When an ordered monolayer of the carboxylic acid C7H6O2 (R-COOH → RCOO* + H*, R = phenyl, H* on a surface anion) on bare hex-La2O3(0001) (grafting density 3.74 molecules/nm², 2 per simulation cell) is calculated with rev-vdW-DF2 (remark: this kind of calculation missed its lab check; such changes were mostly too negative; includes a rearrangement of the surface), the ΔWF upon coating (vacuum-level offset, band bending not included) is -1.27 eV.